Within TASK, an O vacancy with added N near the SiO2/Si(001) interface (model 3) (5.6 Å into the amorphous SiO2 from interface 1) (remark: one site in one model; shallow levels aren't counted) is found to have a stable charge across the gap of Si of -1 e.
Within r²SCAN, a Si dangling bond (backed by two Si and one O) with Sb in place of the Si near the interface of La-doped HfO2/SiO2 on Si(001) (0.4 Å into the Si from interface 4, the lower (001) face of Si against SiO2) (remark: one site in one model; shallow levels aren't counted) is found to have a stable charge across the gap of Si of 0.00 e.